Computed values

GGA-PBE gives rhombohedral In2CTe [R-3m] (at a pressure of 1.5 GPa) a theoretical E_g of 0.00 eV.

HSE06@PBE predicts that tetragonal hafnium oxide (HfO2) [P42/nmc] has a theoretical E_g of 6.33 eV. In the lab, HfO2 (monoclinic, P21/c) shows a band gap of 5.8 eV.

GGA-PBE gives orthorhombic barium strontium manganese oxide (BaSrMn2O5) [Pmc21] (↑↓↑↓ spin stacking of (010) planes) a theoretical E_g of 0.35 eV.

PBE0@PBE gives rhombohedral cadmium tin sulfide (CdSnS2) [R3m] (+1.5% strain along [1-100], no Poisson relaxation) a theoretical E_g of 1.14 eV.

HSE03 gives rhombohedral Cd2BVO6 [R3] a theoretical E_g of 3.37 eV.

HSE06@PBE predicts that trigonal Zn6S5Se [P3m1] ((0001) biaxial strain, ε = -1.5%) has a theoretical E_g of 2.70 eV.

GGA-PBE gives LiAlTe2 [R3m] a theoretical E_g of 0.41 eV.

GFN1-xTB (tight binding) gives lithium-intercalated graphite (LiC6) ((0001) biaxial strain, ε = -3%) a theoretical E_g of 0.00 eV. In the lab, unstrained LiC6 (P6/mmm) shows a band gap of 0 eV (a metal, no gap).